First-principles data

Q: What does r²SCAN give for AtCaHO (010) (C2/m) (10.4 Å film)?
A: The ionization energy is 5.72 eV.

Task: estimate the N12 result for cadmium oxide (001) (Pm-3n) (11.4 Å film).
Answer: ionization energy 5.20 eV

Q: What does PBEsol+D3 give for the (10-11) surface of MgBe2N2 (P-3m1) (9.1 Å film)?
A: The ionization energy is 4.23 eV.

Task: estimate the r²SCAN result for CaCoO5Te (110) (C2/c) (10.1 Å film).
Answer: ionization energy 4.70 eV

Task: estimate the r²SCAN+SOC result for BrNaO2 (010) (P21/c) (5.7 Å film).
Answer: ionization energy 4.61 eV

Q: What does HISS give for an ultrathin sheet of Bi2MgTe4?
A: The ionization energy is 5.74 eV.

Q: What does WC give for Br4Cl2TeTl2 (001) (C2/m) (12.1 Å film)?
A: The ionization energy is 6.40 eV.

Q: What does rev-vdW-DF2 give for a sheet of InSiTe3 (P-31m) (1 layer)?
A: The ionization energy is 5.39 eV.